Simulation summary

| formula | symmetry | system | theory | remark | result | experiment |
|---|---|---|---|---|---|---|
| RuMoTi₂ | No. 225 | - | WC | without LO-TO splitting | highest Γ-point phonon frequency 273 1/cm | - |
| CoRuVSi₃ | No. 160 | biaxially strained by -1% in the (0001) plane | r2SCAN | - | lattice constant a 3.788 Å; length of lattice vector c 19.99 Å; calculated density 5.920 g/cm³; average distance from each atom to its closest neighbor 2.315 Å; min. Si–1NN distance 2.248 Å; distance from silicon to the furthest atom in its first coordination sphere 2.737 Å | - |
| Mg₄KSb₃ | No. 166 | - | r2SCAN+D4 | - | calculated band gap 0.95 eV | - |
| Ti2Al | P63/mmc | - | r2SCAN | - | formation energy -0.35 eV atom⁻¹ | - |
| AlZnScO₄ | No. 74 | - | HSE06 | - | calculated band gap 5.17 eV | - |
| ordered Al₀.₅InGa₀.₅O₃ | No. 187 | - | CAM-B3LYP | - | calculated smallest direct gap 7.095 eV | - |
| RuLiBr₄ | No. 82 | - | r2SCAN | - | volume 32.0 Å³/atom | - |
| 1T-PdSe2 | P-3m1 | +2% uniaxial strain along [0001] | HSE06 | - | lowest optical phonon frequency at Γ (imaginary shown as negative) 151.8 1/cm | - |
| Li2CdSiSe2STe | Cm | - | PBEsol | - | volume 23.8 Å³/atom | - |
| Ba2TaO4 | I4/mmm | at 2 GPa | LDA | - | electronic DOS in a window of about ±0.2 eV centered on the Fermi energy 0.283 states/eV per atom | - |
| VWPt2 | C2/m | - | HSE06 | - | volume 14.5 Å³/atom | - |
| rock-salt YSe | Fm-3m | - | HSE06 | - | calculated band gap 0.00 eV | band gap = 0 eV (a metal, no gap) |